{"formula": "Na4TaNb3Se6Te2", "sg": "Cm", "xc": "SevenNet-l3i5 (machine-learned potential)", "energy of mixing from Na2Nb2Se3Te and Na2Ta2Se3Te in the P3m1 structure [meV/atom]": -1.289}